[rev-vdW-DF2] the reaction Ru(Me-amd)2(CO)2* → Ru(CH3NC(CH3)NCH2)(Me-amd)(CO)2* + H* on Ru(10-15) precovered with 5.9 CO per nm², 1.69 nm² cell, Me-amd: N,N'-dimethylacetamidinate (remark: this method missed its lab check on clean surfaces' barriers; it binds differently on the clean surface): transition-state energy relative to that on the clean surface, both referenced to the gas phase = 0.57 eV